Computed values

Crystal & Space group & Case & expt. & Functional & Remark & Result \\
\hline
Ti5Co3Al2 & P4/mmm, No. 123 & - & - & PET-OMat-S (machine-learned potential) & - & Voigt–Reuss–Hill shear modulus 51.34 GPa; Young's modulus (Voigt–Reuss–Hill average) 136.3 GPa; elastic stiffness constant C11 188.9 GPa; elastic stiffness constant C12 92.17 GPa; elastic stiffness constant C13 112.7 GPa; elastic stiffness constant C33 168.9 GPa \\
Sr2GeNAs & P21/m & (010) surface, 3.9 Å film & - & DFT (PBEsol) & - & CBM depth below vacuum 2.91 eV \\
Mg3Rh2PdIn3 & P-62m, No. 189 & neutral V_In defect, 27-atom simulation cell & - & HSE06 hybrid DFT & - & DOS near E_F (about ±0.4 eV) 0.362 states/eV per atom \\
SrCa3Pt2Pd & R3m & - & - & DFT-LDA & doubtful: it includes the strain energy of another functional's geometry & ΔE_mix vs. R-3m Ca4Pt2Pd and R-3m Sr4Pt2Pd 1.571 meV per atom \\
Cr23C6 & Fm-3m, No. 225 & - & formation enthalpy = -328.4 kJ/mol (cubic, 298 K) & DFT-LDA & doubtful: it includes the strain energy of another functional's geometry & formation enthalpy -0.12 eV per atom \\
Al4NP2Sb & Pmm2, No. 25 & - & - & r2SCAN meta-GGA & - & volume per atom 19.0 Å3/atom \\
Pt5TlAs & P4/mmm, No. 123 & neutral V_As defect, 28-atom simulation cell, with respect to the elemental phases & - & optB88-vdW & doubtful: it includes the strain energy of another functional's geometry & E_f 1.93 eV \\
TaPd12Sn3 & P4/mmm & Sb substituting for Sn (site 2 of 2), 1 in 6 & - & DFT (PBEsol) & - & substitutional energy 0.70 eV \\
LaSeO3F(010) surface & P21/m, No. 11 & t_film = 3.7 Å & - & HSE06 hybrid DFT & - & E_surf 0.46 J m-2 \\
In7AlP7As & Pm & neutral As-on-P antisite (site 2 of 7), 32-atom cell, from the pure elements & - & HSE06 hybrid DFT & doubtful: it includes the strain energy of another functional's geometry & E_f -0.01 eV \\
YMnSiN & - & film with its surfaces parallel to the (100) planes, slab thickness of about 7 Å, indexed in the ordered cell, Mn atoms nearest the surface replaced with Co & - & HSE06 hybrid DFT & - & total magnetic moment per atom 0.49 μB/atom \\
TiRh2Ge & I4/mmm & - & - & optB88-vdW & - & DOS near E_F (about ±0.4 eV) 0.514 states/eV per atom \\
Sr2Pd2In3 & C2/m & - & - & DFT (PBEsol) & - & softest optical mode frequency at q = 0 (negative if unstable) 68.41 1/cm \\
MnIn2SnO6 & R3, No. 146 & neutral Mn_i defect, 40-atom simulation cell & - & DFT (PBEsol) & - & DOS near E_F (about ±0.4 eV) 0.075 states/eV per atom; spin polarisation of the electronic states near the Fermi level -33.03 %; net magnetic moment of the simulation cell (spin only) 24.07 μB; maximum spin magnetic moment on a single atom 4.146 μB \\
Ba4Mg5La & P4/mmm & neutral H interstitial, 40-atom cell, from the pure elements & - & r2SCAN+D4 & doubtful: it includes the strain energy of another functional's geometry & E_f -0.64 eV \\
OsCl4 & Cmmm & neutral Cl vacancy (2-fold site), 30-atom cell, Os-rich & - & r2SCAN+D3(BJ)-ATM & - & E_f 2.29 eV \\